a-InGaZnO4, In atom (bonded to 5 O; to 6 O without the defect; 3.62 Å from the defect) at interstitial H (charge -1; as a hydroxyl; nearest metals Zn at 2.3 Å, In at 2.4 Å, Zn at 2.4 Å, Zn at 2.5 Å and Zn at 2.8 Å); HSE06 on r2SCAN geometries (remark: such values missed their lab check, which had only other elements; a learned potential made the glass; it may ionize in a larger cell; metals trap two of the electrons, and in HSE06 such forms are almost never as stable as charge +1; includes a lasting rearrangement of the glass); ¹¹⁵In quadrupole coupling C_Q (eQV_zz/h) -201 MHz